First-principles data

DFT-r2SCAN gives Y8As4S3 [C2/m, #12] a coherence length without defects in r2SCAN of 2840 nm, a London penetration depth without defects in r2SCAN of 75 nm, a product of λ and the phonons' mean square energy in r2SCAN of 151 meV² and a logarithmic mean energy of the phonons that couple in r2SCAN of 17.7 meV.
DFT-r2SCAN predicts that AlRh3Sm3 [Cmcm, #63] has a coherence length without defects in r2SCAN of 2083 nm, a London penetration depth without defects in r2SCAN of 84 nm, a product of λ and the phonons' mean square energy in r2SCAN of 62 meV² and a logarithmic mean energy of the phonons that couple of 9.7 meV.
DFT-r2SCAN predicts that C40 tantalum disilicide [P6222, #180] has a coherence length without defects in r2SCAN of 1843 nm, a London penetration depth without defects in r2SCAN of 63 nm, a product of λ and the phonons' mean square energy in r2SCAN of 323 meV² and a logarithmic mean energy of the phonons that couple of 23.5 meV.
DFT-r2SCAN predicts that GaCuEr2 [P4/mmm, #123] has a coherence length without defects in r2SCAN of 832 nm, a London penetration depth without defects in r2SCAN of 57 nm, a product of λ and the phonons' mean square energy in r2SCAN of 69 meV² and a logarithmic mean energy of the phonons that couple in r2SCAN of 9.7 meV.
DFT-r2SCAN predicts that Zn2Cu4Dy [I4/mmm, #139] has a coherence length without defects in r2SCAN of 2117 nm, a London penetration depth without defects in r2SCAN of 41 nm, a product of λ and the phonons' mean square energy of 94.9 meV² and a logarithmic mean energy of the phonons that couple in r2SCAN of 12.8 meV.
DFT-r2SCAN predicts that Al9CaSr4 [R-3m, #166] has a coherence length without defects in r2SCAN of 2634 nm, a London penetration depth without defects in r2SCAN of 71 nm, a product of λ and the phonons' mean square energy in r2SCAN of 195 meV² and a logarithmic mean energy of the phonons that couple in r2SCAN of 19.3 meV.
DFT-r2SCAN predicts that InZr3 [Pm-3m, #221] has a coherence length without defects in r2SCAN of 902 nm, a London penetration depth without defects in r2SCAN of 63 nm, a product of λ and the phonons' mean square energy of 112.2 meV² and a logarithmic mean energy of the phonons that couple in r2SCAN of 14.5 meV.
DFT-r2SCAN gives Ta5Ge3 [I4/mcm, #140] a coherence length without defects in r2SCAN of 696 nm, a London penetration depth without defects in r2SCAN of 59 nm, a product of λ and the phonons' mean square energy of 131.2 meV² and a logarithmic mean energy of the phonons that couple in r2SCAN of 14.8 meV.
DFT-r2SCAN gives NiMo3B3 [Cmcm, #63] a coherence length without defects in r2SCAN of 2268 nm, a London penetration depth without defects in r2SCAN of 59 nm, a product of λ and the phonons' mean square energy in r2SCAN of 583 meV² and a logarithmic mean energy of the phonons that couple of 32.3 meV.
DFT-r2SCAN gives NbThC2 [Pnma, #62] a coherence length without defects in r2SCAN of 345 nm, a London penetration depth without defects in r2SCAN of 84 nm, a product of λ and the phonons' mean square energy in r2SCAN of 703 meV², a logarithmic mean energy of the phonons that couple in r2SCAN of 30.3 meV and a thermodynamic critical field at 0 K of 9 mT.
DFT-r2SCAN predicts that Zr5O2N5 [C2/m, #12] has a coherence length without defects in r2SCAN of 856 nm, a London penetration depth without defects in r2SCAN of 83 nm, a product of λ and the phonons' mean square energy in r2SCAN of 879 meV² and a logarithmic mean energy of the phonons that couple in r2SCAN of 34.4 meV.